{"compound": "Mo at the Si site of the Σ5 (310) symmetric tilt grain boundary about [001] in fluorite CoSi₂", "system": "segregant areal density 1.12 nm^-2", "method": "r2SCAN meta-GGA", "remark": "a lower structure may exist", "min. Mo-Si interatomic distance, d_min [Å]": 2.42, "min. Mo-Co interatomic distance, d_min [Å]": 2.57, "Bader charge on the molybdenum solute [e]": 0.48, "additional expansion perpendicular to the boundary plane vs. the clean boundary [Å]": -0.04}